DFT results

Compound, Case, Method, Remark, Result
non-crystalline GeSe, "one H2 molecule, at one cell's bottleneck, in a ring of 9 Ge and 4 Se atoms, centred 1.87 Å from the nearest atom of the undisturbed glass, closest contact H to Se 2.27 Å", rev-vdW-DF2 on r²SCAN+rVV10 geometries, not checked against measurements; a learned potential made the glass, "barrier to permeation (highest point of the easiest path through the glass, relative to the free gas) 0.69 eV; barrier to diffusion (highest point of the easiest path through the glass, relative to the lowest site) 0.50 eV"
"SiOₓ (amorphous, x = 1.75, cell formula Si40O70)", "one N2 molecule, at one cell's bottleneck, in a ring of 8 Si and 8 O atoms, centred 2.34 Å from the nearest atom of the undisturbed glass, closest contact N to O 2.64 Å", r²SCAN+rVV10, not checked against measurements; the glass is a bond-switching model, "barrier to permeation (highest point of the easiest path through the glass, relative to the free gas) 0.28 eV; barrier to diffusion (highest point of the easiest path through the glass, relative to the lowest site) 0.59 eV; zero-point correction to the barrier to permeation 0.04 eV"